At the a study of an altermagnet's splitting in HSE06 (with r2SCAN's k-mesh correction) level, Na₂NiBr₄ (space group Pbam, no. 55) (remark: from a coarse k-mesh) shows an average altermagnetic spin splitting (HSE06) of 0.013 eV.
At the a test of r2SCAN's magnetic order (no splitting calculated) level, CaCu2ZnO4 (space group P42/mmc) (remark: not an altermagnet) shows an average altermagnetic spin splitting (HSE06) of 0.000 eV.